Calculations on InGaS2 [P21/m] (+0.8% biaxial strain in the (010) plane) with r²SCAN (remark: without LO-TO splitting) yield a highest phonon wavenumber at q = 0 (without LO–TO splitting) of 427 cm-1.